Calculated properties

dissociation of adsorbed cyclo[CH(O)CHCHCHCH] into adsorbed Cp and O on Ru(10-11) by optB88-vdW//rev-vdW-DF2 (remark: not checked against measurements) => energy change of the surface reaction, each species adsorbed on its own -1.15 eV